DFT results

An isolated sheet of BiTeI (under an in-plane biaxial strain of -1%) was studied in HSE03, where its computed band gap equals 2.04 eV.

Within DFT-r2SCAN, the vanadium cobalt nickel silicide VCoNiSi3 [R3m] (+2.4% uniaxial deformation along [0001]) is found to have a computed band gap of 0.00 eV.

Within DFT-HSE06, the scandium lead tantalum oxide ScPb2TaO6 [Amm2] (under biaxial strain of +3.6% in the (010) plane, other dimensions fixed) is found to have a computed band gap of 3.97 eV.

Within DFT-r2SCAN, Pb2AlBiO6 [Fm-3m] (at 4 GPa) (remark: doubtful) is found to have a computed band gap of 0.79 eV.

KPtS6I [P312] was studied in DFT-PBEsol (remark: doubtful: the gap is so narrow that the bands may be crossed or inverted), where its computed band gap equals 0.08 eV.

the hafnium zirconium oxide Hf3ZrO8 [Amm2] was studied in DFT-PBEsol, where its computed band gap equals 4.35 eV.

Within HSE06@PBE, Si2N2O [Cmc21] (ε = +2% along [001], all other strain components zero) is found to have a computed band gap of 6.32 eV.

Within PBE0+D3(BJ), intermetallic TaNb2Bi3 [Cm] (remark: doubtful: the step to a band edge, which was taken from another method's bands, may not hold here) is found to have a computed band gap of 0.45 eV.

Within DFT (LDA), the bismuth aluminum oxide BiAlO3 [I4/mcm] (with the lattice vectors of InAlO3) is found to have a computed band gap of 1.56 eV.

Within DFT-PBE, Nb4CS3 [P3m1] is found to have a computed band gap of 0.00 eV.

Within WC, BaCuSF [P4/nmm] is found to have a computed band gap of 1.64 eV. Experiment gives it a band gap of 3.2 eV (298 K, bulk sample, undoped).

Within DFT-r2SCAN, a sheet of BiSbSe2Te is found to have a computed band gap of 1.11 eV.

Within RPBE, CoAsO3 [R3c] (remark: doubtful: the gap is so narrow that the bands may be crossed or inverted) is found to have a computed band gap of 0.11 eV.

Zn2SSe [P-4m2] was studied in GW (G0W0@PBEsol), where its computed band gap equals 2.39 eV.

Ru2Pd5Ge2Si2 [P3m1] was studied in DFT (LDA), where its computed band gap equals 0.00 eV.

Within revPBE, the indium gallium antimonide InGa4Sb5 [Cm] is found to have a computed band gap of 0.00 eV.

the lead zirconium titanium oxide Pb3ZrTi2O9 [Pm] was studied in HSE03, where its computed band gap equals 3.03 eV.

zinc-blende CdTe (-0.5% uniaxial deformation along [001]) was studied in GW (G0W0@PBE), where its computed band gap equals 1.26 eV. In experiments on unstrained CdTe (F-43m), the band gap is 1.5 eV (bulk).

intermetallic Hf2Rh [I4/mcm] was studied in optB88-vdW, where its computed band gap equals 0.00 eV. As measured, Hf2Rh (Ti2Ni type, Fd-3m) has a band gap of 0 eV (a metal, no gap).

NbTa2Ge2Si4 [C2] was studied in DFT-PBE, where its computed band gap equals 0.00 eV.

Within DFT-PBEsol, an isolated sheet of SnGeSe2 (remark: doubtful: the k-points may have missed a band edge, or a crossing of bands) is found to have a computed band gap of 0.86 eV.

the rubidium silver fluoride RbAgF3 [Pm-3m] (+0.5% uniaxial deformation along [111]) was studied in WC, where its computed band gap equals 0.00 eV.

the sodium yttrium zirconium oxide NaYZr2O6 [Fm-3m] was studied in mBJ, where its computed band gap equals 3.15 eV.

Pb2BrI3 [P3m1] was studied in HSE06@PBE, where its computed band gap equals 2.84 eV.